[HSE06] zinc-blende BP (F-43m), Cr on B's site, neutral, 3 unpaired electrons (remark: rough, as its electronic state depends on the k-points; rough, as an atom is too loosely held to be harmonic): stretching force constant between Cr and P (the 4 nearest P) = 14.7 eV/Å²